At the r²SCAN shifted to the HSE06 gap level, Gd2S3-type O3Y2 shows a static refractive index n(0) of 2.02, an electronic contribution to the dielectric constant of 4.10, a n at 589 nm of 2.06, an optical anisotropy Δn in the long-wavelength limit of 0.053, a double refraction for 589 nm light of 0.056 and an Abbe's number of 41. Measurements on O3Y2 (Ia-3) find a refractive index of 1.92 (at 589 nm) and an electronic permittivity of 3.64.

According to r2SCAN, CaCuSe3Y [P21/m, No. 11] has a ratio of bulk modulus to shear modulus of 2.15, a longitudinal acoustic velocity of 4.18 km s⁻¹, a transverse wave speed c_T of 2.24 km s⁻¹, a Debye-averaged speed of sound of 2.50 km s⁻¹, a Debye temp. of 258 K and a minimum lattice thermal conductivity κ_min of 0.58 W/m-K.

At the r2SCAN level, Mg4IrGa [I4/mcm] shows a nearest-neighbour Ir–Ga distance of 2.68 angstrom and a nearest-neighbour Mg–Ir distance of 2.71 angstrom.

At the r2SCAN level, Cs6F12Nb [R-3, No. 148] shows a nearest-neighbour Nb–F distance of 1.91 angstrom and a nearest-neighbour Cs–F distance of 2.78 angstrom.

According to r²SCAN+rVV10, CaCl8Mg2Sr [P2/m, No. 10] has a CBM effective mass of 0.57 m₀.

At the HSE06 level, B2BaS6Te2 [P-1, No. 2] shows a calculated lowest direct bandgap of 1.32 eV, a calculated band-gap energy (incl. SOC) of 1.27 eV and a calculated lowest direct energy gap with spin–orbit effects of 1.35 eV.

At the r2SCAN level, Ca2YCu4Ge4 [Immm] shows an interband imaginary permittivity ε″ at 0.5 eV of 44, an interband imaginary permittivity ε″ at 0.75 eV of 33, an interband imaginary permittivity ε″ at 1 eV of 21, an interband imaginary permittivity ε″ at 1.25 eV of 17, an interband imaginary permittivity ε″ at 1.5 eV of 14 and an interband imaginary permittivity ε″ at 2 eV of 12.

According to r2SCAN, Ta3V8Zr [P3m1, No. 156] has an interband imaginary permittivity ε″ at 0.5 eV of 82, an interband imaginary permittivity ε″ at 0.75 eV of 57, an interband imaginary permittivity ε″ at 1 eV of 50, an interband imaginary permittivity ε″ at 1.25 eV of 40, an interband imaginary permittivity ε″ at 1.5 eV of 39 and an interband imaginary permittivity ε″ at 2 eV of 37.

At the r2SCAN level, CeO6Ti2 [C2/c, No. 15] shows a VB1–VB2 splitting of 0.01 eV.

According to r²SCAN+rVV10, As2Sr [P21/c, No. 14] has an electron density-of-states effective mass of 0.60 m₀, an effective density of states at the conduction band edge at 300 K of 1.2e+19 per cm³, an energy separation between the two lowest conduction bands of 0.14 eV, an effective mass of holes of 0.79 m₀, a hole DOS mass m_dh of 1.3 m₀ and a N_V (300 K) of 3.7e+19 per cm³.

According to r2SCAN, C2Cr3Fe3Ta6 [Imm2, No. 44] has a saturation magnetic polarisation J_s of 0.38 T and a spin polarization ratio at the Fermi level of 76 %.

At the r2SCAN level, Mg4SnSb [P4/mmm] shows a real part ε_1 of the complex permittivity for 633 nm light of 11 and an imaginary permittivity ε″ at 633 nm of 2.8.

At the r2SCAN level, AlAu2Bi [R-3m, No. 166] shows a N(E_F) with SOC of 0.36 per eV per atom.

At the r2SCAN level, Ca7Cd3N2 [Cmmm, No. 65] shows a DOS(E_F) of 0.29 per eV per atom.

At the r2SCAN level, LaGaO3 [P4/mbm] shows a La 5d orbital occupancy per atom of 1.1, a VBM-referenced center of mass of the occupied La 5d partial DOS of -2.41 eV, a La 4f orbital occupancy per atom of 0.2, a VBM-referenced center of mass of the occupied La 4f partial DOS of -1.41 eV, a Ga 4s orbital occupancy per atom of 0.5 and a VBM-referenced center of mass of the occupied Ga 4s partial DOS of -5.95 eV.

At the r2SCAN level, FePt4W [P4/mmm, No. 123] shows an intraband plasma frequency of 6.00 eV, a Fermi velocity v_F (rms) of 5.97 ×10⁵ m/s, a ρ_0 × λ of 8.82 ×10⁻¹⁶ Ω m², a lowest plasma frequency ω_p of 2.35 eV, a maximum plasma energy ħω_p of 7.16 eV and a resistivity × MFP along the best axis of 6.25 ×10⁻¹⁶ Ω m².

According to r2SCAN, CdF10Sr4 [I4/m, No. 87] has an electric field gradient V_zz at Sr of 1.08 ×10²¹ V/m², an EFG asymmetry parameter η at the Sr site of 0.79, a Sr quadrupolar coupling constant C_Q (absolute value) of 7.97 MHz, a highest-frequency Sr NQR line of 1.26 MHz, an electric field gradient V_zz at Cd of 0.064 ×10²¹ V/m² and an EFG asymmetry parameter η at the Cd site of 0.00.

According to r2SCAN, InNb2Ru3 [P4/mmm, No. 123] has a formation enthalpy of -0.3 eV/atom.

According to r2SCAN, Ca2P3Pt7Zr [I-4m2, No. 119] has an interband imaginary permittivity ε″ at 3 eV of 14 and an interband imaginary permittivity ε″ at 5 eV of 8.8.

According to r2SCAN, B2Br3C3Ce6 [P2/m, No. 10] has a product of resistivity and electron mean free path along the least favourable axis of 253 ×10⁻¹⁶ Ω m².

At the r2SCAN level, K3NaO9Os2 [P63/mmc, No. 194] shows an interband imaginary permittivity ε″ at 0.5 eV of 12, an interband imaginary permittivity ε″ at 0.75 eV of 6.1, an interband imaginary permittivity ε″ at 1 eV of 1.6, an interband imaginary permittivity ε″ at 1.25 eV of 0.12, an interband imaginary permittivity ε″ at 1.5 eV of 0.31 and an interband imaginary permittivity ε″ at 2 eV of 0.15.

According to r²SCAN+rVV10, BiKMgS3 [P21/m, No. 11] has a m*_h,b of 0.83 m₀, a hole effective mass at 2° from [101] of 3.4 m₀ and a hole effective mass along [10−1] of 16 m₀.

At the r2SCAN level, ScVCo [Imma] shows an intraband plasma frequency of 3.61 eV, a Fermi velocity v_F (rms) of 3.10 ×10⁵ m/s, a ρ_0 × λ of 12.5 ×10⁻¹⁶ Ω m², a lowest plasma frequency ω_p of 3.21 eV, a maximum plasma energy ħω_p of 4.28 eV and a resistivity × MFP along the best axis of 8.71 ×10⁻¹⁶ Ω m².

According to r²SCAN shifted to the HSE06 gap, AcB3Ca4O10 [Cm, No. 8] has a static refractive index n(0) of 1.71, an electronic contribution to the dielectric constant of 2.94, a n at 589 nm of 1.73, an optical anisotropy Δn in the long-wavelength limit of 0.033, a double refraction for 589 nm light of 0.035 and an Abbe's number of 58.

At the r2SCAN level, NZnZr2 [P63/mmc, No. 194] shows a formation enthalpy of -1.1 eV/atom.

At the r2SCAN level, K2CdAu4S4 [Ibam] shows an electron effective mass along a of 0.32 m₀, a conduction-band effective mass along c of 0.37 m₀ and an electron effective mass along b of 1.6 m₀.

According to r2SCAN, PdTi2Zn5 [I4/mmm, No. 139] has a Pd quadrupolar coupling constant C_Q (absolute value) of 37.2 MHz and a highest-frequency Pd NQR line of 11.2 MHz.

At the r2SCAN level, BeKP [C2/m, No. 12] shows a m*_h,b of 0.18 m₀, a hole mass 2° off the c-axis of 24 m₀ and a hole effective mass at 2° from the normal to the bc plane of 45 m₀.

At the r2SCAN level, Cu2InLa2Rh5 [P4/mbm, No. 127] shows a nearest-neighbour Rh–Cu distance of 2.51 angstrom, a nearest-neighbour La–Cu distance of 2.73 angstrom and a nearest-neighbour Rh–In distance of 2.85 angstrom.

According to r²SCAN+U shifted to the HSE06 gap, FeLi4O4 [P-1, No. 2] has a calculated absorption onset relative to the band gap of 0.08 eV, a direct absorption edge (α = 10 μm⁻¹) of 2.03 eV and a η_max of an ideal 0.5 μm thick solar cell (direct transitions only) of 23.7 %.

According to r²SCAN+rVV10, AuGeTe [P1, No. 1] has a formation enthalpy of 0.1 eV/atom.

According to r²SCAN+U+rVV10, Br9Mn2NaRb3 [P-3m1, No. 164] has a cell volume per atom of 30 Å³ per atom.